DFT results

Within r2SCAN, Ni1 Sn2 Ti5 (#6) is found to have a formation energy per atom of -0.31 eV atom⁻¹. Cs2 Se6 U1 Y2 (#12) was studied in r²SCAN+rVV10, where its formation energy per atom equals -1.91 eV atom⁻¹. Nb1 O24 P6 Ti3 V2 (#146) was studied in r²SCAN+U, where its formation energy per atom equals -2.72 eV atom⁻¹. Within r²SCAN+rVV10, C13H18N2O4 (#9) is found to have a formation energy per atom of -0.35 eV atom⁻¹. Cl6 K2 Na1 Sc1 (#14) was studied in r²SCAN+rVV10, where its formation energy per atom equals -2.40 eV atom⁻¹. Within r²SCAN+rVV10, RbMgSbSe3 (P21/m) is found to have a formation energy per atom of -0.99 eV atom⁻¹. Mg1 Se8 Y6 (#225) was studied in r²SCAN+rVV10, where its formation energy per atom equals -2.04 eV atom⁻¹. Within r2SCAN, Au1 Pd2 Sr4 (#8) is found to have a formation energy per atom of -0.60 eV atom⁻¹. Within r2SCAN, Ca1 Hf2 N4 Ti1 (#74) is found to have a formation energy per atom of -1.78 eV atom⁻¹. As2 Ce2 O9 (#64) was studied in r2SCAN, where its formation energy per atom equals -2.42 eV atom⁻¹. Within r2SCAN, Mg1 Pd3 Ti2 (#123) is found to have a formation energy per atom of -0.60 eV atom⁻¹. C13H13NOS (Pc) was studied in r²SCAN+rVV10, where its formation energy per atom equals -0.10 eV atom⁻¹. Within r2SCAN, Al2 Sn4 Sr3 (#12) is found to have a formation energy per atom of -0.55 eV atom⁻¹. Within r2SCAN, Ca2 Cu5 Zn5 (#47) is found to have a formation energy per atom of -0.21 eV atom⁻¹. C11H8Cl3HgN3O (#2) was studied in r²SCAN+rVV10, where its formation energy per atom equals -0.17 eV atom⁻¹. Within r2SCAN, MgHf2Zr6 (P-6m2) is found to have a formation energy per atom of 0.07 eV atom⁻¹. Am1 F7 Ta1 (#11) was studied in r2SCAN, where its formation energy per atom equals -3.68 eV atom⁻¹. Mg2 O8 Pt3 (#12) was studied in r2SCAN, where its formation energy per atom equals -1.34 eV atom⁻¹. Within r2SCAN, La1 O13 Pb4 Sb3 (#160) is found to have a formation energy per atom of -1.77 eV atom⁻¹. Al1 F5 Mg1 (#19) was studied in r2SCAN, where its formation energy per atom equals -3.80 eV atom⁻¹. Gd1 In3 S6 (#11) was studied in r2SCAN, where its formation energy per atom equals -1.14 eV atom⁻¹. Within r²SCAN+rVV10, Au2 Bi4 Pd1 (#12) is found to have a formation energy per atom of -0.09 eV atom⁻¹. Within r²SCAN+rVV10, Ba2 Te4 Zr1 (#11) is found to have a formation energy per atom of -1.57 eV atom⁻¹. Within r2SCAN, tricopper silicide (#194) is found to have a formation energy per atom of -0.02 eV atom⁻¹. Experiment gives Cu3Si (phase not stated) a formation enthalpy of -13.6 kJ/mol.